Calculated properties

* GaAlAsSb (space group Cm): DFT-PBE hole effective mass m_h* harmonically averaged over directions 0.107 m0, G_H 32.98 GPa, VRH Young's modulus 82.29 GPa, Voigt-Reuss-Hill Poisson ratio ν_VRH 0.248, Vickers hardness (empirical model) 4.980 GPa
* B20 NiSi (space group P213), (001) surface, 8.9 Å film: DFT-PBEsol vacuum work function 4.80 eV [experiment: NiSi (Pnma): work function = 4.7 eV]
* YInN₂(110) slab (space group P4/mmm, #123), film thickness 4.8 Å: DFT-PBE (remark: doubtful) N(E) within ~0.2 eV of E_F 0.096 states/eV per atom
* TaGa₂Al(100) slab (space group I-4m2, #119), film thickness 5.7 Å: DFT-PBE calculated VBM–CBM gap 0.00 eV